{"formula": "hexagonal lithium phosphide", "sg": "P63/mmc, #194", "case": "Si_P defect, under +2% of biaxial strain in the (0001) plane, 1 in 18", "xc": "DFT-LDA", "remark": "doubtful", "total spin magnetic moment of the cell [Bohr magnetons]": 0.003, "maximum atom-resolved spin moment [Bohr magnetons]": 0.000}
{"formula": "magnesium indium selenide (MgIn2Se4)", "sg": "R-3m, #166", "case": "neutral Mg_In defect, 28-atom cell", "xc": "rev-vdW-DF2", "remark": "doubtful: the moment doesn't fit the electron count, so bands are partly filled on this k-mesh", "total spin magnetic moment of the cell [Bohr magnetons]": 0.778, "maximum atom-resolved spin moment [Bohr magnetons]": 0.100}
{"formula": "MgInAlO4", "sg": "Imma", "case": "neutral Mg vacancy, 28-atom cell", "xc": "r2SCAN meta-GGA", "total spin magnetic moment of the cell [Bohr magnetons]": 2, "maximum atom-resolved spin moment [Bohr magnetons]": 0.441}
{"formula": "silica (SiO2)", "sg": "P6322, #182", "case": "neutral v_Si defect, 36-atom cell", "xc": "DFT (PBE)", "total spin magnetic moment of the cell [Bohr magnetons]": 3.998}
{"formula": "LiC", "sg": "Immm", "case": "neutral Li vacancy, 32-atom cell", "xc": "PW91", "total spin magnetic moment of the cell [Bohr magnetons]": 0.984, "maximum atom-resolved spin moment [Bohr magnetons]": 0.050}
{"formula": "CaF2", "sg": "Fm-3m", "case": "neutral F vacancy, 24-atom cell", "xc": "r²SCAN+D3(BJ)-ATM", "total spin magnetic moment of the cell [Bohr magnetons]": 1, "maximum atom-resolved spin moment [Bohr magnetons]": 0.030}
{"formula": "NaAgF2", "sg": "Pm", "case": "O substituting for F (site 5 of 6), 8.33% O", "xc": "DFT (PBEsol)", "total spin magnetic moment of the cell [Bohr magnetons]": 0.998, "maximum atom-resolved spin moment [Bohr magnetons]": 0.381}
{"formula": "Ga2CS", "sg": "R3m, #160", "case": "neutral v_Ga defect (4-fold site), 28-atom cell", "xc": "DFT (PBEsol)", "remark": "doubtful: the moment doesn't fit the electron count, so bands are partly filled on this k-mesh", "total spin magnetic moment of the cell [Bohr magnetons]": 0.777, "maximum atom-resolved spin moment [Bohr magnetons]": 0.335}
{"formula": "Mn2NF", "sg": "R-3m", "case": "Cl substituting for F, 1 in 7", "xc": "HSE06 hybrid DFT", "remark": "not the ground state", "total spin magnetic moment of the cell [Bohr magnetons]": 59.77, "maximum atom-resolved spin moment [Bohr magnetons]": 4.108}
{"formula": "Zn2CdMg3O6", "sg": "P3m1, #156", "case": "N_O defect (site 2 of 6), 16.7% N", "xc": "PW91", "remark": "doubtful: the moment doesn't fit the electron count, so bands are partly filled on this k-mesh", "total spin magnetic moment of the cell [Bohr magnetons]": 0.780, "maximum atom-resolved spin moment [Bohr magnetons]": 0.476}
{"formula": "Al2ScN3", "sg": "P63mc, #186", "case": "Si_Sc defect, 1 in 6", "xc": "r2SCAN meta-GGA", "remark": "doubtful: the moment doesn't fit the electron count, so bands are partly filled on this k-mesh", "total spin magnetic moment of the cell [Bohr magnetons]": 0.840, "maximum atom-resolved spin moment [Bohr magnetons]": 0.137}
{"formula": "Mg2Zn3O5", "sg": "R3m", "case": "N substituting for O (site 4 of 5), 20% N", "xc": "PW91", "remark": "doubtful", "total spin magnetic moment of the cell [Bohr magnetons]": 0.000, "maximum atom-resolved spin moment [Bohr magnetons]": 0.000}
{"formula": "ZnBeO2", "sg": "P3m1, #156", "case": "neutral v_Zn defect, 36-atom cell", "xc": "DFT (PBE)", "remark": "doubtful: the moment doesn't fit the electron count, so bands are partly filled on this k-mesh", "total spin magnetic moment of the cell [Bohr magnetons]": 1.856, "maximum atom-resolved spin moment [Bohr magnetons]": 0.252}
{"formula": "K3NbO8", "sg": "I-42m", "case": "Ca substituting for K (12-fold site), 16.7% Ca", "xc": "LAK", "total spin magnetic moment of the cell [Bohr magnetons]": 1, "maximum atom-resolved spin moment [Bohr magnetons]": 0.428}
{"formula": "NbS2Cl2", "sg": "C2/m, #12", "case": "neutral Li_i defect, 30-atom cell", "xc": "HSE06 hybrid DFT", "remark": "doubtful", "total spin magnetic moment of the cell [Bohr magnetons]": 1}
{"formula": "zinc telluride (ZnTe)", "sg": "R3m, #160", "case": "Cl_Te defect, under +2% of biaxial strain in the (111) plane, 25% Cl", "xc": "optB88-vdW", "remark": "doubtful", "total spin magnetic moment of the cell [Bohr magnetons]": 0.001, "maximum atom-resolved spin moment [Bohr magnetons]": 0.000}